{"compound": "TiCu on GaAs(001)", "method": "r2SCAN meta-GGA", "interfacial energy [J/m2]": -0.25}
{"compound": "Si(100) with an Er3Si5 overlayer, with segregated Mg", "method": "r2SCAN meta-GGA", "interfacial energy [J/m2]": 0.91}
{"compound": "CuPd(110) coating on graphite-structured C(0001)", "method": "r²SCAN+rVV10", "interface spacing [Å]": 3.09}
{"compound": "cubic CdTe(110)/Ruddlesden-Popper Ba2ZrS4(001) stack", "method": "r²SCAN+rVV10", "work of separation [J/m2]": 0.33, "shortest distance across the interface [Å]": 2.60, "interfacial dipole energy [eV]": 1.23}
{"compound": "GaAs(110) with a ScRh3 overlayer", "method": "r²SCAN with HSE06 band edges", "remark": "this method failed its lab check", "n-type Schottky barrier [eV]": 0.45, "p-type Schottky barrier [eV]": 0.78}
{"compound": "fcc Pb(111)/rhombohedral YOF(0001) stack", "method": "r²SCAN+rVV10", "shortest distance across the interface [Å]": 3.04, "interfacial dipole energy [eV]": 0.24}
{"compound": "Ge(111) with a La3In overlayer", "method": "r2SCAN meta-GGA", "interfacial energy [J/m2]": -1.99}
{"compound": "tetragonal Cu2HgGeS4(001) deposited on orthorhombic SrBi2Ta2O9(100)", "method": "r²SCAN+rVV10 with HSE06 band edges", "ΔEv (Cu2HgGeS4 relative to SrBi2Ta2O9) [eV]": 3.06, "ΔEc (Cu2HgGeS4 relative to SrBi2Ta2O9) [eV]": 0.41}
{"compound": "trigonal Ti2O(0001)/A-type Nd2O3(0001) stack", "method": "r²SCAN+rVV10", "remark": "this method failed a lab check: work of separation", "work of separation [J/m2]": 2.51}
{"compound": "tetragonal CuMnAs(100)/hexagonal BN(0001) stack", "method": "r²SCAN+rVV10", "remark": "this method failed a lab check: work of separation", "work of separation [J/m2]": 0.35}
{"compound": "fcc Al(110)/cubic MgAl2O4(110) stack", "method": "r²SCAN+rVV10", "shortest distance across the interface [Å]": 1.75, "interfacial dipole energy [eV]": 0.62}
{"compound": "β-(Al0.375Ga0.625)2O3/β-(Al0.75In0.25)2O3 heterojunction (substrate: β-(Al0.375Ga0.625)2O3(001))", "method": "a dielectric-dependent hybrid + SOC", "remark": "this method failed a lab check: barrier for holes", "ΔEv (β-(Al0.375Ga0.625)2O3 relative to β-(Al0.75In0.25)2O3) [eV]": 0.101}